Computed values

Task: estimate the r²SCAN result for Bi2NiO6 (P42/mnm, no. 136).
Answer: volume 12.5 Å³/atom

Q: What does r²SCAN with HSE06 band edges give for a nitrogen antisite on the aluminum site in 4H-AlN (site 2a at 0 0 0) (remark: further charges may be stable)?
A: The zero phonon line (hole capture at charge -1) is 2.84 eV, the relaxation energy (hole capture at charge -1) is 0.89 eV, the mean phonon energy (hole capture at charge -1) is 65 meV, the lower bound on the Huang Rhys factor (hole capture at charge -1) is 13.7, the classical barrier to nonradiative capture (hole capture at charge -1) is 1.06 eV and the emission peak if radiative (hole capture at charge -1) is 1.95 eV.

Q: What does r²SCAN give for the silicon–aluminum complex (Si_N–Al_Si) in β-Si3N4 (remark: Al_Si–Si_N(+4) may not be converged)?
A: The metastable transition level above valence band (+4/+3) is -0.11 eV.

Task: estimate the HSE06 result for ordered Sr3BiAs0.5P0.5(1 0 -1) surface (P21/c, no. 14) (outermost layer 2 Sr, subsurface Sr, from the bulk band edges).
Answer: electron affinity 2.12 eV

Task: estimate the r²SCAN with HSE06 band edges result for substitutional zirconium on the scandium site in SrCuScSe2S (Cmcm, no. 63) (in the growth that favours it most) (remark: further charges may be stable).
Answer: formation energy with Fermi level at valence band top (charge +1) -0.80 eV and formation energy with Fermi level at valence band top (charge -1) 2.66 eV

Q: What does HSE06 give for the (001) surface of CsNS2O4F2 (P21/c) (ending in F over O, from the bulk band edges)?
A: The ionization potential is 8.84 eV.

Task: estimate the DD-RSH-CAM result for an oxygen monovacancy in Cu2WO4 (P-1, no. 2) (site 2i at 0.49 0.45 0.66) (remark: further charges may be stable).
Answer: transition level above valence band (+2/+1) 0.17 eV, transition level below conduction band (+2/+1) 3.07 eV, transition level above valence band (+1/0) 1.82 eV and transition level below conduction band (+1/0) 1.42 eV

Task: estimate the r²SCAN with HSE06 band edges result for interstitial O in InVO4 (Cmcm).
Answer: unpaired electrons (charge +1) 1, unpaired electrons (charge 0) 0.00, unpaired electrons (charge -1) 1 and unpaired electrons (charge -2) 0.00

Task: estimate the r²SCAN with HSE06 band edges result for S on O's site in β-Li3PO4 (Pmn21) (site 4b at 0.21 0.69 0.4, in the growth that favours it most).
Answer: formation energy with Fermi level at valence band top (charge +2) -0.43 eV, formation energy with Fermi level at valence band top (charge +1) -0.40 eV, formation energy with Fermi level at valence band top (charge 0) 0.99 eV, formation energy with Fermi level at valence band top (charge -1) 9.03 eV and formation energy with Fermi level at valence band top (charge -2) 16.34 eV

Task: estimate the r²SCAN result for ordered In0.5Ga1.5O3(0 1 1) surface (P-1, no. 2) (outermost layer Ga, subsurface O, from the bulk band edges).
Answer: ionization potential 8.24 eV

Task: estimate the r²SCAN result for GeV4S8(1 0 0) surface (F-43m, no. 216) (outermost layer 2 S, subsurface 2 S and 2 V).
Answer: tensile surface stress averaged over directions 1.2 N/m

Q: What does r²SCAN give for PrOsPO(0 0 1) surface (P4/nmm, no. 129) (outermost layer P, subsurface 2 Os and, on the other side, outermost layer Pr, subsurface 2 O)?
A: The mean surface energy is 1.33 J/m² and the mean tensile surface stress averaged over directions is -0.7 N/m.

Task: estimate the r²SCAN+U result for BaCaCrF7(0 1 0) surface (P2/c, no. 13) (outermost layer a half-occupied layer of F, subsurface 2 F).
Answer: moment within spheres of topmost atoms (Cr) 2.36 μB

Q: What does r²SCAN+rVV10 with HSE06 band edges give for an aluminum monovacancy in CdAlSbTe (R3m, no. 160) (in the growth that favours it most) (remark: further charges may be stable)?
A: The formation energy with Fermi level at valence band top (charge +1) is 2.13 eV, the formation energy with Fermi level at valence band top (charge 0) is 2.96 eV, the formation energy with Fermi level at valence band top (charge -1) is 3.42 eV, the formation energy with Fermi level at valence band top (charge -2) is 3.97 eV and the formation energy with Fermi level at valence band top (charge -3) is 5.13 eV.

Q: What does r²SCAN with HSE06 band edges give for a selenium monovacancy in Sc2Se3 (Fddd, no. 70) (site 16e at 0.37 0.12 0.12) (remark: further charges may be stable)?
A: The transition level above valence band (+2/+1) is 1.40 eV, the transition level below conduction band (+2/+1) is 0.06 eV, the transition level above valence band (+1/0) is 1.44 eV and the transition level below conduction band (+1/0) is 0.02 eV.

Q: What does r²SCAN with HSE06 band edges give for a phosphorus monovacancy in ordered ZnSiAs0.5P1.5 (C2, no. 5) (site 2b at 0 0.74 0.5)?
A: The unpaired electrons (charge +1) is 0.00, the unpaired electrons (charge 0) is 1 and the unpaired electrons (charge -1) is 0.00.

Task: estimate the r²SCAN result for MnSiN2 (Pna21).
Answer: formation energy -1.04 eV/atom

Task: estimate the r²SCAN+rVV10 with HSE06 band edges result for substitutional rhenium on the tungsten site in ordered W0.5Mo0.5S2 (Cmm2, no. 35) (in the growth that favours it most) (remark: further charges may be stable).
Answer: formation energy with Fermi level at valence band top (charge +1) -0.07 eV, formation energy with Fermi level at valence band top (charge 0) 1.18 eV and formation energy with Fermi level at valence band top (charge -1) 2.38 eV

Q: What does r²SCAN with HSE06 band edges give for Mg on Ga's site in SrGa2O4 (P21/c) (site 4e at 0.4 0.63 0.59)?
A: The unpaired electrons (charge +1) is 0.00, the unpaired electrons (charge 0) is 1 and the unpaired electrons (charge -1) is 0.00.

Task: estimate the r²SCAN result for W5Ge3(1 0 1) surface (I4/mcm, no. 140) (outermost layer W, subsurface Ge).
Answer: tensile surface stress averaged over directions 3.9 N/m

Q: What does r²SCAN give for a dilute Ir impurity in LaRh2Ge2 (I4/mmm, no. 139) (remark: it replaces Rh; with a chemical potential of -1.11 eV for the replaced atom)?
A: The heat of solution from its element is -0.88 eV.

Task: estimate the HSE06 result for K3Ho(PO4)2(0 0 1) surface (P21/m, no. 11) (outermost layer O, subsurface K, from the bulk band edges) (remark: 4f levels left out).
Answer: ionization potential 5.47 eV

Task: estimate the r²SCAN result for Ca4Ir8As7(1 0 -1) surface (P21/m, no. 11) (outermost layer a half-occupied layer of As, subsurface CaIr).
Answer: work function 3.79 eV

Q: What does r²SCAN with HSE06 band edges give for a silicon monovacancy in 21R-SiC (site 3a at 0 0 0.62)?
A: The unpaired electrons (charge +2) is 0.00, the unpaired electrons (charge +1) is 1, the unpaired electrons (charge -1) is 3 and the unpaired electrons (charge -2) is 2.